Calculated properties

Task: estimate the GW (G₀W₀@r2SCAN) result for VCr3Se3S3 (P1) (remark: not the ground state).
Answer: calculated electronic band gap 0.86 eV